Computed values

With DFT (r2SCAN), we obtain for CaCoO3 (space group Cmcm, orthorhombic) a formation energy of -1.98 eV per atom.